Calculated properties

single Mo atom inserted into an amorphous SiCN:H network with 21 at.% H, averaged over cells with only the lowest-energy site of each counted by PBEsol on r2SCAN geometries (remark: not checked against measurements; the glass is a bond-switching model; the guest binds to a flaw of the glass in some cells; this method may prefer other sites) => (1+/0) CTL above the VBM 0.25 eV
monoclinic HfO2 (P21/c), Br on O's site, on the 4e site with 3 Hf + 1 O neighbours at a mean 2.19 Å by HSE06 (remark: the host's gap may be too narrow; this method missed its lab check) => (3+/1+) CTL above the VBM 0.91 eV, (3+/1+) CTL below the CBM 4.81 eV